Computed values

Pca2_1 Hf0.5Zr0.5O2 (010) slab in vacuum (6 cation layers), polar axis c, Hf and Zr in alternate planes, 2×1 cell, bare, doped with 2 Y for Hf and 1 O vacancy per 53 Å² cell, dopants in the second cation layer by r2SCAN+rVV10 (remark: not checked against measurements; includes a move of the O vacancy to the surface) => mean effective coordination number of Y 6.75, mean bond length of Y 2.298 Å, mean Bader charge of Y 2.25 e, shortest distance from Y to Y 3.67 Å, shortest distance from Y to O vacancy 3.85 Å, mean change in the bond vectors far from the dopants 0.12 Å
Pca2_1 HfO2 (100) slab in vacuum (6 cation layers), polar axis c, bare 1×2 supercell (51 Å²), 1 Y_Hf and 1 H_i in the second cation layer by r2SCAN+rVV10 (remark: not checked against measurements; includes a move of the H to the surface) => mean effective coordination number of Y 6.6, mean bond length of Y 2.254 Å, mean Bader charge of Y 2.24 e, shortest distance from Y to H 6.29 Å, mean change in the bond vectors far from the dopants 0.01 Å